crystal; case; functional; remark; result
non-crystalline InGaZnO4 carrying 6.9 OH per nm² of surface; "In atom (in C5H8InO3; bonded to 3 O, and to 3 O of the surface) of the adsorbed product of the step O-In(acac)2* + H2O → O-In(OH)(acac)* + Hacac (earlier: In(acac)3 binds at O-H and loses acac as Hacac), surface concentration Γ = 0.86 nm⁻²"; r2SCAN+rVV10; "one small patch, and a learned potential made the glass; the surface is metastable, as it has a lower form; the product may have lower forms"; "minimum In–O bond length 2.13 angstrom; maximum In–O bond length 2.15 angstrom; minimum adsorbate–substrate bond length d(In–O) 2.11 angstrom; distance from In to the farthest surface O atom bonded to it 2.27 angstrom; height relative to the topmost heavy atom of the surface before adsorption 0.1 angstrom"
bixbyite In2O3 exposing an adsorbate-free (111) plane; "surface In atom (bonded to 5 O, and to F of the adsorbate; 1.2 Å below the adsorbate-free surface's top heavy atom; one of 4 alike) beside reacted ClF3 (split into ClF2 (on In and O) and F (on In)), surface concentration Γ = 0.56 nm⁻²"; r2SCAN+rVV10; other products may be lower; "minimum In–O bond length 2.13 angstrom; maximum In–O bond length 2.26 angstrom; In–F bond length to the adsorbate 2.10 angstrom"